{"compound": "alpha-ZrSi", "space_group": "Pnma", "system": "(001) surface, 10.6 Å film", "method": "PBEsol", "E_surf [J m⁻²]": 2.53}